DFT results

1. tetragonal Ba3Dy2O5Cl2 (space group I4/mmm): r2SCAN volume 20.3 Å³ per atom
2. monoclinic K2PbCl8 (space group C2/m): r²SCAN+rVV10 distance to the next valence band 0.02 eV